Calculated properties

When Ta2VRe (space group Fm-3m) (no spin) is calculated with r2SCAN meta-GGA, the theoretical energy band gap is 0.00 eV. When CsGaH₄ (space group Pnma, No. 62) is calculated with DFT (PBEsol), the QTAIM atomic charge q(H) is -0.43 e. When Mg₂BN₂(N₃) (space group R3̄m, No. 166) is calculated with r2SCAN meta-GGA, the theoretical energy band gap is 2.60 eV. We ran r2SCAN meta-GGA on HfOsSi (space group P4/nmm, No. 129) and found that its E_f is -0.68 eV atom⁻¹. We ran r2SCAN meta-GGA on Ba₃Pb₂Pa₂O₁₂ (space group P4/mmm, No. 123) and found that its mean atomic volume is 16.9 Å³/atom. When LiOH·2H₂O (space group Ama2, No. 40) is calculated with r2SCAN+rVV10, the net spin moment is 0.00 μB per atom. We ran a learned potential, on a structure that the potential relaxed and DFT didn't on MgMn₂Ni₄Sb (space group P4/mmm, No. 123) and found that its V_MLIP (MLIP-relaxed geometry, not DFT-relaxed) is 13.34 Å³/atom, its E_f (MLIP energy and geometry, not DFT-relaxed) is -0.219 eV atom⁻¹ and its MLP-predicted formation energy with respect to competing phases for a structure relaxed by the MLP only, without DFT is 63 meV/atom. When CdNi₂O₄ (space group I4₁/amd, No. 141) is calculated with r2SCAN+U, the mean atomic volume is 11.0 Å³/atom. When SrCrO₂ (space group Cmcm, No. 63) is calculated with r2SCAN+U+rVV10, the theoretical energy band gap is 1.99 eV. We ran r2SCAN+rVV10 on NaLaS₂ (space group P3̄m1, No. 164) and found that its mean atomic volume is 25.4 Å³/atom. When Mn₂FeF₆ (space group P1̄, No. 2) is calculated with r2SCAN+U, the D_calc is 4.03 g cm⁻³ and the energy above the convex hull of competing phases is 47 meV/atom. We ran r2SCAN meta-GGA on LaYIr₃Si (space group R3̄m, No. 166) and found that its incompressibility is 175 GPa.